Compound	Symmetry	experiment	Method	Remark	Result
Sr2MnO4F2·H2O	#113	-	r²SCAN+U	the magnetic order is undecided	magnetization M 0.00 μ_B/atom
LiVO5P	#67	-	r²SCAN+U	-	volumetric mass density 3.21 g cm⁻³; energy relative to competing phases 37 meV/atom
Ti3P	#82	-	r²SCAN	-	atomic volume 15.3 A^3/atom
Fe2O5As	#58	-	a test of r²SCAN+U's magnetic order (no splitting calculated)	-	mean altermagnetic spin-splitting energy calculated with the HSE06 hybrid functional 0.000 eV
CsRuO3	Pbcm	-	r²SCAN	-	atomic volume 20.3 A^3/atom
Nd3SbO7	Cmcm	-	r²SCANh	4f levels left out	theoretical minimum vertical gap between the valence and conduction bands 4.70 eV
NiBO3	#167	-	r²SCAN+rVV10	-	magnetization M 0.20 μ_B/atom
SnBa2	#225	-	HSE	-	theoretical electronic band gap 0.50 eV
SnP2S6	#146	-	rev-vdW-DF2	-	atomic volume 22.6 A^3/atom
K2Cd2O3	P21/c	-	GGA-PBE	-	volumetric mass density 4.38 g cm⁻³; energy relative to competing phases -9 meV/atom; cohesion energy 2.92 eV/atom
RbCs3Te	#221	-	GGA-PBE	-	formation energy -0.55 eV/atom
Cr3B4	Immm	density = 5.76 g/cm³ (theoretical density)	GGA-PBE	-	volumetric mass density 5.93 g cm⁻³; energy relative to competing phases 24 meV/atom; cohesion energy 5.80 eV/atom; DOS(E_F) 0.68 per eV per atom